Computed values

PaK2SbO6 (P4/mmm) | r²SCAN | mean Bader charge (K) 0.84 e | mean Bader charge (Pa) 2.98 e | mean Bader charge (Sb) 3.04 e | mean Bader charge (O) -1.28 e